Simulation summary

Crystal  Space group  System  Functional  Work function [eV]
B₄P₂AsSb(112̄0) surface  R3m  5.1 Å film  r²SCAN  5.47
V₂Mo₂C₃(001) surface  C2/m  15.2 Å film  mBEEF  3.60